Calculated properties

Compound	Case	Theory	Remark	E$_{TS}$ − E$_{IS}$, with the adsorbed state as initial state (IS) [eV]
bare (100) face of TiN	reaction [C3H5O]* + Ru(tmm)(CO)3 → [C3H5O]Ru(tmm)(CO)2* + CO (Ru(tmm)(CO)3 = tricarbonyl(trimethylenemethane)ruthenium) at a full inhibitor layer of acetone (bound by acetone → C3H5O* + ½ H2; 3.4 per nm²), A = 1.78 nm² per cell	optB88-vdW//r2SCAN+rVV10	not checked against measurements; a higher saddle may lie on the way; from a constrained structure, not a true saddle; its electronic state is in doubt; the constraint may raise the top; the true top may be higher	2.80
non-crystalline HfO$_{2}$ with 6.7 surface OH groups per square nanometer	reaction Hf(NEtMe)4 → HfC12H32N4(H)* (in which the surface's O-H bond parts, with what it took from the surface in brackets; Hf(NEtMe)4 = tetrakis(ethylmethylamido)hafnium), A = 1.19 nm² per cell	optB88-vdW//r2SCAN+rVV10	r2SCAN+rVV10 missed its lab check on barriers; crowded by its periodic images; includes a rearrangement of the surface; one patch of a glass that a learned potential made	0.50